Calculated properties

1. HgZn2S2Se (space group Imm2): PBE+D4 (remark: doubtful: it includes the strain energy of another functional's geometry) formation energy from the elements -0.63 eV/atom
2. monoclinic Ga3AlAs3Sb (space group Cm), (010) surface plane, 6.1 Å slab: HSE06@PBE calculated minimum direct band gap 0.972 eV
3. monoclinic nickel palladium antimonide (NiPd2Sb4) (space group Cm): WC formation energy from the elements -0.22 eV/atom
4. triclinic Ge2BiSb3Te8 (space group P1), Mg at the Sb position (Mg_Sb) (next to 3 Sb and 3 Te), 1 in every 6 substituted: LDA calculated gap between the highest occupied and lowest unoccupied levels 0.000 eV
5. Hf2SeSTe2, two-dimensional structure: WC work function φ 4.80 eV
6. beta-Si3N4, (0001) surface plane, 5.9 Å slab: PBE ionization energy 6.14 eV
7. W3MoS4Te4 (space group P3m1), neutral S-on-W antisite (site 2 of 3), 36-atom cell: PBE+D3(BJ) average nearest-neighbor outward relaxation at the defect site 0.080 angstrom, displacement d_max of the most displaced host atom 0.238 angstrom
8. Mo2SSe3 (space group P3m1), P substituting for S, 1 in 4: GFN1-xTB (tight binding) (remark: doubtful: it relaxed to a cell whose proportions differ from the given one's by over 8%) calculated maximum bandgap in the neighbourhood of the Fermi energy 0.563 eV, calculated gap between the highest occupied and lowest unoccupied levels 0.000 eV
9. triclinic Al5InP2As3Sb (space group P1): PBEsol (remark: doubtful: it includes the strain energy of another functional's geometry) formation energy from the elements -0.36 eV/atom
10. orthorhombic hafnium titanium oxide (HfTiO4) (space group Pmma), (100) surface plane, 5.8 Å slab: r²SCAN ionization energy 6.78 eV
11. CuPt-ordered InGaSb2 (space group R3m), (11-20) surface plane, 4.5 Å slab: PBE CBM depth below vacuum 3.83 eV
12. monoclinic TaSi4C5 (space group Cm): rev-vdW-DF2 DOS within ~0.4 eV of EF 0.242 states/eV per atom